Computed values

free-standing (100) film of 3 cation layers cut from body-centred tetragonal (P42/mnm) GaN, indices defined for lattice constants 5.5, 5.5, 3.2 Å, nothing adsorbed by r2SCAN+rVV10 (remark: not checked against measurements) => surface stress fxx (x along the 3.19 Å cell edge, tensile > 0) -1.47 N/m, surface stress in the in-plane direction orthogonal to the 3.19 Å edge of the surface cell (positive values tensile) -1.52 N/m, magnitude of the surface stress fxy (x along the 3.19 Å cell edge) 0.00 N/m